amorphous oxide of Ga and Zn in the atomic ratio 5:1, Ga atom (bonded to 4 O; 2.71 Å from the defect) at an O vacancy (charge +2; the missing O was bonded to 3 Ga; nearest metals Ga at 2.0 Å, Ga at 2.1 Å, Ga at 2.7 Å, Ga at 2.7 Å and Zn at 3.2 Å)
functional: r2SCAN meta-GGA
remark: not checked against measurements; a learned potential made the glass; without the cell's charged background, about 0.2 eV higher per unit of positive charge; with the core hole its sign may differ
initial-state contribution to the Ga 1s binding energy shift from the average over Ga atoms in the defect-free film: -0.29 eV
defect-induced initial-state shift in the Ga 1s binding energy of the same atom: 0.09 eV

amorphous In-Ga-Zn oxide (In:Ga:Zn = 1:4:1), Ga atom (bonded to 4 O; 3.98 Å from the defect) at an O vacancy holding one H (charge +1; as H on metal; the missing O was bonded to 1 In and 2 Ga; nearest metals Ga at 1.8 Å, Ga at 1.9 Å, In at 2.4 Å, Ga at 3.2 Å and Ga at 3.5 Å)
functional: r2SCAN meta-GGA
remark: not checked against measurements; a learned potential made the glass; without the cell's charged background, about 0.2 eV higher per unit of positive charge; with the core hole its sign may differ
initial-state contribution to the Ga 1s binding energy shift from the average over Ga atoms in the defect-free film: 0.01 eV
defect-induced initial-state shift in the Ga 1s binding energy of the same atom: 0.02 eV

amorphous oxide of In and Ga in the atomic ratio 1:5, Ga atom (bonded to 5 O; to 6 O without the defect; 2.85 Å from the defect) at an O vacancy holding two H (charge +2; as one H on metal and a hydroxyl; the missing O was bonded to 1 In and 2 Ga; nearest metals Ga at 1.8 Å, Ga at 1.9 Å, In at 2.3 Å, Ga at 3.1 Å and Ga at 3.3 Å)
functional: r2SCAN meta-GGA
remark: not checked against measurements; a learned potential made the glass; without the cell's charged background, about 0.2 eV higher per unit of positive charge; with the core hole its sign may differ
initial-state contribution to the Ga 1s binding energy shift from the average over Ga atoms in the defect-free film: 0.05 eV
defect-induced initial-state shift in the Ga 1s binding energy of the same atom: 0.32 eV